First-principles data

1. (10-11) V7W6 surface (R-3m), 4.2 Å thin film: r2SCAN electron work function 4.30 eV
2. (0001) Mg2YAs2 surface (P-3m1), 13.7 Å thin film: r2SCAN+D3(BJ)+SOC electron work function 2.09 eV
3. (001) VAl12 surface (Im-3), 3.8 Å thin film: PBEsol electron work function 4.19 eV
4. (110) Pt4Pd4Zn surface (I4/mmm), 11.6 Å thin film: vdW-DF2 electron work function 5.63 eV
5. YVGe (P4/nmm), (100) surface, 9.6 Å film: LDA electron work function 3.80 eV
6. MgPdGa, film, in (10-10) orientation,, thickness: approx. 8 Å, indexing: ordered cell, substitution: In for outermost Ga: r2SCAN electron work function 4.21 eV
7. (10-11) Hf4C3 surface (R-3m), 8.5 Å thin film: PBEsol electron work function 4.36 eV
8. (110) MoRh3Zn2 surface (P4/mmm), 8.0 Å thin film: r2SCAN+rVV10 electron work function 4.85 eV
9. (110) Nb2Ru3Al surface (P4/mmm), 4.4 Å thin film: r2SCAN+D3(BJ)+SOC electron work function 4.59 eV
10. (001) Sc5SnBi4 surface (I4/m), 8.9 Å thin film: PBEsol electron work function 4.46 eV
11. VPd2Au (R3m), (11-20) surface, 6.9 Å film: PBEsol electron work function 4.68 eV
12. Pb3S2Se (Immm), (100) surface, 10.5 Å film: PBEsol electron work function 4.32 eV
13. (11-20) InTeS2 surface (R-3m), 13.2 Å thin film: BLYP electron work function 4.44 eV
14. (010) Ag2In surface (Pnma), 6.3 Å thin film: HSE06 electron work function 3.93 eV
15. Cu2Sb2Se5 (C2/m), isolated sheet, 2-layer: HSE06+D3(BJ) electron work function 5.82 eV
16. IrCu3Al6, film, in (11-20) orientation,, thickness of about 8 Å, with substitution of the outermost Al by Ga: WC electron work function 4.68 eV
17. (10-11) Pt4Ag surface (R-3m), 7.2 Å thin film: r2SCAN+D3(BJ)-ATM electron work function 5.52 eV
18. (100) Sc5Sb4Se surface (Immm), 8.1 Å thin film: PBEsol electron work function 4.01 eV
19. BaSrCuGe (R3m), (11-20) surface, 10.8 Å film: r2SCAN+rVV10 electron work function 2.73 eV
20. CrB-type SrGe (Cmcm), (001) surface, 18.6 Å film: r2SCAN electron work function 2.73 eV
21. Ta5S8, W substituting for Ta (site 1 of 3) in a sheet, substituted fraction x = 1/10: vdW-DF-cx electron work function 5.91 eV
22. (110) Mn2Fe3Pd3Ni2 surface (P4mm), 7.6 Å thin film: HSEsol (remark: not the ground state) electron work function 4.33 eV
23. Hf6Sn2Ge (P-62m), (10-10) surface, 13.1 Å film: SG4 electron work function 3.94 eV
24. TaRuGe (P-6m2), (11-20) surface, 4.3 Å film: PBEsol electron work function 4.63 eV
25. (100) SrCa2Pd2 surface (P4/mbm), 7.9 Å thin film: WC electron work function 1.15 eV
26. (10-10) Co2Pd surface (P-62m), 15.5 Å thin film: r2SCAN electron work function 4.44 eV
27. Hf2TaS4Se2 (C2/m), isolated sheet, 4-layer: r2SCAN+SOC electron work function 5.20 eV
28. VSnS2Se2 (Pm), isolated sheet, layer count 1: r2SCAN+D3(BJ) (remark: doubtful) electron work function 5.96 eV
29. YIr3 (C2/m), (100) surface, 12.9 Å film: optPBE-vdW electron work function 4.57 eV
30. CrCo2 (Cmcm), (001) surface, 9.8 Å film: r2SCAN (remark: doubtful) electron work function 4.60 eV
31. (0001) Ca3Sn surface (P63/mmc), 5.6 Å thin film: PBEsol electron work function 3.11 eV
32. TaPt2SSe5 (Cm), isolated sheet, layer count 1: r2SCAN+D3(BJ) (remark: doubtful) electron work function 4.45 eV